Computed values

Within PET-OMat-S (machine-learned potential), alpha′-CoFe ((001) in-plane biaxial strain of -3.6%) is found to have a ΔE vs. the undeformed cell of 16.70 meV per atom and a half-trace of the in-plane stress tensor (compression negative) of -6.255 GPa.
Within SevenNet-0 (machine-learned potential), YLuO3 in R32 ((11-20) biaxial strain, ε_∥ = +2%, ε_⊥ = 0) is found to have a ΔE vs. the undeformed cell of 10.87 meV per atom and a half-trace of the in-plane stress tensor (compression negative) of 5.916 GPa.
Mg6CdZnO8 in P2/m ((010) biaxial strain, ε_∥ = +1.5%, ε_⊥ = 0) was studied in vdW-DF-C09, where its ΔE vs. the undeformed cell equals 5.184 meV per atom and its half-trace of the in-plane stress tensor (compression negative) equals 5.330 GPa.
Within PBE+D3(BJ), Al2PAs in R3m ((0001) in-plane biaxial strain of +3.6%) is found to have a ΔE vs. the undeformed cell of 29.07 meV per atom and a half-trace of the in-plane stress tensor (compression negative) of 5.692 GPa.